First-principles data

Task: estimate the r2SCAN result for ordered Mg0.375Hg0.375Zn0.25S in C2/m.
Answer: m_e* 0.57 mₑ

Task: estimate the PBEsol result for Li2CaSiO4 in I-42m.
Answer: m_e* 0.49 mₑ

Q: What does LDA give for rubidium calcium cadmium chloride (Rb4Ca3CdCl12) in Im-3m (+1.5% [001] uniaxial strain, lateral dimensions fixed)?
A: The m_e* is 0.46 mₑ.

Q: What does r2SCAN give for Ba3ZrTi2O9 in Pmm2 (+3.38% shear strain between [100] and [010]) (remark: doubtful: the cell may not be fully relaxed)?
A: The m_e* is 0.81 mₑ.

Task: estimate the RPBE+D3 result for a sheet of BiSbSeTe2.
Answer: m_e* 0.10 mₑ

Task: estimate the PBEsol result for ordered Sc0.4In0.2Al0.4N in Immm (-3% uniaxial strain parallel to [100]).
Answer: m_e* 0.65 mₑ

Q: What does r2SCAN give for HfZrGe2O8 in C2/m (+1.5% uniaxial strain along [010], other dimensions held)?
A: The m_e* is 0.34 mₑ.

Q: What does PBEsol give for rubidium platinum nickel hydride (Rb4PtNiH4) in P4/mmm (fixed K4PtNiH4 cell) (remark: doubtful: the gap is so narrow that the bands may be inverted)?
A: The m_e* is 0.27 mₑ.